- Sr5S4Se (C2/m, No. 12): PBEsol hole effective mass (harmonic mean over directions) 0.488 m0, shear modulus (VRH average) 33.37 GPa, isotropic Young's modulus in the Voigt–Reuss–Hill (VRH) scheme 82.32 GPa, Poisson's ratio (Voigt–Reuss–Hill average) 0.233, polycrystalline longitudinal sound velocity 4.935 km/s, transverse elastic wave velocity in the polycrystal 2.911 km/s
- Mn2CoZn (P4mm): PBEsol+DMFT maximum PM-phase persistent d-shell moment 3.507 μ_B, instantaneous d-shell moment (maximum over sites) 3.652 μ_B
- Na2La4Ta2S11O (P1), at 3 GPa: PBEsol lowest ω_opt(Γ) (< 0 if imaginary) 44.63 1/cm, mean clamped-ion dielectric constant 8.793, direction-averaged n(0) 2.965
- chalcopyrite ZnSiN2, -2% (110) biaxial strain: r2SCAN static εr 9